## GdAcIr3Ga [R3m]
r²SCAN results
remark: the magnetic order is undecided
magnetic moment per atom: 1.18 Bohr magnetons per atom

## CaCuZn2Al4 [P4/mmm]
r²SCAN results
magnetic moment per atom: 0.00 Bohr magnetons per atom

## Sr5Cr3Os3O17 [Cm]
r²SCAN results
magnetic moment per atom: 0.00 Bohr magnetons per atom

## Tl2Hg3Te4 [C2/c]
r2SCAN+rVV10 results
magnetic moment per atom: 0.00 Bohr magnetons per atom

## Zr6Co2Cu [I4/mcm]
r²SCAN results
remark: the magnetic order is undecided
magnetic moment per atom: 0.00 Bohr magnetons per atom

## CrH [P63/mmc]
r²SCAN results
magnetic moment per atom: 0.00 Bohr magnetons per atom

## (PCl3)(POCl3) [P-1]
r2SCAN+D4 results
magnetic moment per atom: 0.00 Bohr magnetons per atom

## Na2Cu6S5 [I-4m2]
r²SCAN results
magnetic moment per atom: 0.00 Bohr magnetons per atom